Computed values

HSE06 hybrid DFT gives a F–vacancy defect pair (F_O–V_Si) in alpha-quartz SiO₂ (space group P3₂21) (charge -2, spin 1/2, about C1 symmetry, nucleus: F with 1 Si at 1.57 Å, part of the defect, 2.68 Å from the atom with the most spin) (remark: HSE06, which gave the structure, may spread the hole too far; in a test radical the isotropic part was over 25% off the all-electron value) a principal fluorine-19 hyperfine coupling closest to zero of -7.37 MHz, a middle-magnitude ¹⁹F HFC tensor principal component of -14.1 MHz, a ¹⁹F principal hyperfine coupling constant (largest in magnitude) of -14.8 MHz and an AFC^core(¹⁹F) of 0.31 MHz.